compound, symmetry, case, method, remark, result, measured
ordered Sr0.5Ca0.5Se2, "P4/mmm, no. 123", -, GGA-PBEsol, -, volumetric mass density 4.462 g/cm3; nearest-neighbor distance averaged over all atoms 2.764 angstrom, -
InAl4P4N, "Imm2, no. 44", -, r2SCAN meta-GGA, -, ΔE_f -0.62 eV per atom, -
SnMoO4 (tin molybdenum oxide), "I41md, no. 109", -, HSE06 hybrid DFT, doubtful: it includes the strain energy of another functional's geometry, ΔE_f -1.80 eV per atom, -
wurtzite zinc(II) oxide, "P63mc, no. 186", -, r2SCANh, -, "calculated direct gap E_g,dir 2.102 eV", band gap 3.25 eV
HgZn5Se2Te4, "P3m1, no. 156", -, r2SCAN meta-GGA, -, effective mass of electrons 0.09 m_e, -
ordered Mg0.2Cd0.4Hg0.4Se, "I-4m2, no. 119", ε_biax = -0.8% in the (001) plane, GGA-PBEsol, doubtful: the gap is so narrow that the bands may be crossed or inverted, "calculated direct gap E_g,dir 0.064 eV", -
Cs3BiO4, Imm2, -, MACE-MPA-0+D3(BJ) (machine-learned potential), -, atomic volume 28.0 A^3/atom, -
YPt2Pb, P63/mmc, -, HSE06 hybrid DFT, doubtful: it includes the strain energy of another functional's geometry, ΔE_f -0.97 eV per atom, -
BeCd6Te7 (beryllium cadmium telluride), "R3, no. 146", -, GGA-PBEsol, -, atomic volume 31.8 A^3/atom, -
Mg4CuGa intermetallic, "I422, no. 97", "under biaxial strain of +2.4% in the (110) plane, other dimensions fixed", vdW-DF-cx, -, DOS within ~0.2 eV of E_F 0.364 states/eV per atom; avg. in-plane stress (+ = tension) 2.734 GPa, -
Ca3Ta2O3Te4, "P63, no. 173", -, GGA-PBEsol, "doubtful: the average over energy may be far from the value at the Fermi level itself, and can even change the other way", DOS within ~0.4 eV of E_F 0.320 states/eV per atom, -
ordered TiIn0.8Ga0.2, "P4/mmm, no. 123", -, rSCAN, doubtful: it includes the strain energy of another functional's geometry, ΔE_f -0.31 eV per atom, -